{"compound": "free-standing (101) slab of tetragonal (P42/nmc) ZrO2 with 6 cation layers", "system": "indexed with a = 3.6 Å, b = 3.6 Å, c = 5.2 Å, no adsorbates, Nd-doped in the second cation layer, 2 Nd on Zr sites and 1 O vacancy per 45 Å² cell", "method": "r2SCAN+rVV10", "remark": "not checked against measurements", "mean effective coordination number of Nd": 7.7, "mean bond length of Nd [Å]": 2.396, "mean Bader charge of Nd [e]": 2.17, "shortest distance from Nd to Nd [Å]": 3.60, "shortest distance from Nd to O vacancy [Å]": 4.03, "mean change in the bond vectors far from the dopants [Å]": 0.04}